{"formula": "Ca8PN4", "sg": "F-43m", "case": "C substituting for N, 6.25% C", "xc": "HSE06", "remark": "doubtful: the average over energy may be far from the value at the Fermi level itself, and can even change the other way", "density of states within about 0.4 eV of the Fermi level [states/eV per atom]": 0.201}
{"formula": "Cu5AgCo", "sg": "I4mm", "case": "neutral Vac_Cu (site 5 of 5), supercell of 35 atoms", "xc": "r²SCAN", "remark": "doubtful: the cells may be in different spin or electronic states, so their differences needn't come from the stated change", "density of states within about 0.4 eV of the Fermi level [states/eV per atom]": 0.379, "spin polarisation near the Fermi level [%]": -30.17, "net spin moment of the cell [μB]": 9.428, "largest spin moment on one atom [μB]": 1.941}
{"formula": "Al5NiHf", "sg": "P4/mmm", "xc": "HISS", "density of states within about 0.4 eV of the Fermi level [states/eV per atom]": 0.279}
{"formula": "Pd3Mg4", "sg": "R-3", "case": "Cu_Pd, site fraction 1/12", "xc": "PBEsol", "remark": "doubtful", "density of states within about 0.4 eV of the Fermi level [states/eV per atom]": 0.375}
{"formula": "Ba2CuGa3Al4", "sg": "P-4m2", "case": "neutral Ba vacancy, 30-atom cell", "xc": "MGGAC", "density of states within about 0.4 eV of the Fermi level [states/eV per atom]": 0.353}
{"formula": "δ-Sb2Te", "case": "Fe_Sb (site 2 of 3), site fraction 1/24", "xc": "rVV10", "density of states within about 0.4 eV of the Fermi level [states/eV per atom]": 0.290, "spin polarisation near the Fermi level [%]": -15.84, "net spin moment of the cell [μB]": 4.04, "largest spin moment on one atom [μB]": 3.196}
{"formula": "Pd2LuSi2", "sg": "I4/mmm", "case": "neutral Pd_i, supercell of 25 atoms", "xc": "r²SCAN", "density of states within about 0.4 eV of the Fermi level [states/eV per atom]": 0.416}
{"formula": "Pt3Co3Fe2", "sg": "Pmmm", "case": "Cu_Fe, site fraction 1/8", "xc": "PBEsol", "density of states within about 0.4 eV of the Fermi level [states/eV per atom]": 1.046, "spin polarisation near the Fermi level [%]": -36.97, "net spin moment of the cell [μB]": 43.88, "largest spin moment on one atom [μB]": 2.877}